Calculated properties

GFN1-xTB (tight binding) predicts that C3Si7 (Cm) (+1.6% biaxial strain in the (001) plane) has an average DOS within approximately ±0.2 eV of the Fermi level of 0.045 states/eV per atom, an elastic strain energy of 5.816 meV per atom and an average of the two in-plane principal stresses (tension taken as positive) of 3.927 GPa.

r²SCAN gives PdSn4 intermetallic (Ccce, No. 68) ([100] axis strained uniaxially by +2%) (remark: doubtful) an average DOS within approximately ±0.2 eV of the Fermi level of 0.380 states/eV per atom.

AM05 gives Li8In (I4/mmm) (on the lattice of Li8Ag) (remark: doubtful: the k-mesh, or the interpolation on it, may be too coarse) an average DOS within approximately ±0.2 eV of the Fermi level of 0.389 states/eV per atom.

optB88-vdW gives NiCuAl2 intermetallic (P4/mmm, No. 123) (+1% (001) biaxial strain) an average DOS within approximately ±0.2 eV of the Fermi level of 0.242 states/eV per atom, a mean Fermi velocity ⟨v_F⟩ of 9.159 10⁵ m/s, an elastic strain energy of 1.233 meV per atom and an average of the two in-plane principal stresses (tension taken as positive) of 1.563 GPa.

r²SCAN predicts that Si4CSn3 (Pmm2) (-1% biaxial strain in the (001) plane) has an average DOS within approximately ±0.2 eV of the Fermi level of 0.123 states/eV per atom, an elastic strain energy of 1.783 meV per atom and an average of the two in-plane principal stresses (tension taken as positive) of -1.291 GPa.

HSE06 gives La2TiZnAs2O2 (P-4m2) (-1.5% uniaxial strain along [100]) an average DOS within approximately ±0.2 eV of the Fermi level of 0.348 states/eV per atom, an elastic strain energy of 1.772 meV per atom and a uniaxial stress σ (positive in tension) of -1.985 GPa.

r2SCAN+SOC predicts that the lutetium aluminum silicide Lu2AlSi2 (Immm, No. 71) has an average DOS within approximately ±0.2 eV of the Fermi level of 0.418 states/eV per atom.

HSEsol predicts that the tungsten palladium selenide WPd2Se6 (C2/m, No. 12) has an average DOS within approximately ±0.2 eV of the Fermi level of 0.455 states/eV per atom.

r²SCAN gives Ti7Bi intermetallic (I4/mmm, No. 139) an average DOS within approximately ±0.2 eV of the Fermi level of 1.166 states/eV per atom.

vdW-DF-C09 gives Zr2Rh4NiPd (Cmmm) an average DOS within approximately ±0.2 eV of the Fermi level of 1.054 states/eV per atom.

PBEsol gives Hf3TiBi2As2 (P3m1) an average DOS within approximately ±0.2 eV of the Fermi level of 0.272 states/eV per atom, a VRH shear modulus G of 58.12 GPa, an isotropic Young's modulus in the Voigt–Reuss–Hill (VRH) scheme of 148.7 GPa, a single-crystal elastic constant C11 of 158.5 GPa, a single-crystal elastic constant C12 of 80.55 GPa and a single-crystal elastic constant C13 of 90.39 GPa.

mTASK predicts that the zirconium gallium silicide Zr6GaSi (P-6m2, No. 187) has an average DOS within approximately ±0.2 eV of the Fermi level of 0.498 states/eV per atom.

OFR2 predicts that BaRh3Zn2 intermetallic (P6/mmm, No. 191) (-3.6% (0001) biaxial strain) (remark: doubtful: the average over energy may be far from the value at the Fermi level itself, and can even change the other way) has an average DOS within approximately ±0.2 eV of the Fermi level of 1.111 states/eV per atom.

r2SCAN+rVV10 predicts that Ba2Pd6GaAs (R-3m) (remark: doubtful: the average over energy may be far from the value at the Fermi level itself, and can even change the other way) has an average DOS within approximately ±0.2 eV of the Fermi level of 0.294 states/eV per atom.

WC predicts that Ni5Cu3 intermetallic (Cmmm, No. 65) has an average DOS within approximately ±0.2 eV of the Fermi level of 1.225 states/eV per atom, a spin polarization ratio near the Fermi energy of -48.49 % and a largest local magnetic moment (spin contribution) of 0.455 μB.

r2SCAN+SOC gives VRh intermetallic (P4/mmm, No. 123) an average DOS within approximately ±0.2 eV of the Fermi level of 1.042 states/eV per atom and a mean Fermi velocity ⟨v_F⟩ of 4.514 10⁵ m/s.

r²SCAN predicts that Nb3V intermetallic (Cmcm, No. 63) ([001] axis strained uniaxially by -2%) has an average DOS within approximately ±0.2 eV of the Fermi level of 1.472 states/eV per atom, an elastic strain energy of 3.208 meV per atom and a uniaxial stress σ (positive in tension) of -2.757 GPa.

HISS predicts that Co4Pd3Ni3 intermetallic (P3m1, No. 156) ([11-20] axis strained uniaxially by -1%) has an average DOS within approximately ±0.2 eV of the Fermi level of 0.261 states/eV per atom, a spin polarization ratio near the Fermi energy of -20.53 % and a largest local magnetic moment (spin contribution) of 2.097 μB.

PBEsol gives IrCo5Ag2 intermetallic (Amm2, No. 38) ([001] axis strained uniaxially by +0.5%) an average DOS within approximately ±0.2 eV of the Fermi level of 1.180 states/eV per atom, a spin polarization ratio near the Fermi energy of -65.77 %, a largest local magnetic moment (spin contribution) of 1.856 μB, an elastic strain energy of 0.168 meV per atom and a uniaxial stress σ (positive in tension) of 0.679 GPa.

PBEsol gives CaYLi2Sn2 intermetallic (P-3m1, No. 164) an average DOS within approximately ±0.2 eV of the Fermi level of 0.446 states/eV per atom.

HSE06+D3(BJ) predicts that Hf2SnSe3Te3 (P3m1) (remark: doubtful: the average over energy may be far from the value at the Fermi level itself, and can even change the other way) has an average DOS within approximately ±0.2 eV of the Fermi level of 0.108 states/eV per atom.

SOGGA predicts that CrPd2 (Cmcm) (remark: not the ground state) has an average DOS within approximately ±0.2 eV of the Fermi level of 1.432 states/eV per atom, a spin polarization ratio near the Fermi energy of 57.70 % and a largest local magnetic moment (spin contribution) of 2.940 μB.

TASK gives Hf4Fe3Pt intermetallic (P4/mmm, No. 123) an average DOS within approximately ±0.2 eV of the Fermi level of 0.356 states/eV per atom.

PBEsol predicts that NiW8 intermetallic (I4/mmm, No. 139) has an average DOS within approximately ±0.2 eV of the Fermi level of 0.794 states/eV per atom.